First-principles data

Within rev-vdW-DF2, NiCl2 on the Si-terminated (111) surface of NiSi2 precovered with 8.7 Cl/nm² (lateral cell area: 1.15 nm²) (remark: the surface itself rearranges) is found to have a d_min(Ni–Si), adsorbate Ni to surface Si of 2.17 Å, a minimum Ni-Ni bond length between adsorbate and surface of 2.48 Å, a d_min(Cl–Si), adsorbate Cl to surface Si of 2.19 Å, a d_min(Cl–Ni), adsorbate Cl to surface Ni of 2.40 Å and a length of the longest Ni-Cl bond within the adsorbed species of 2.42 Å.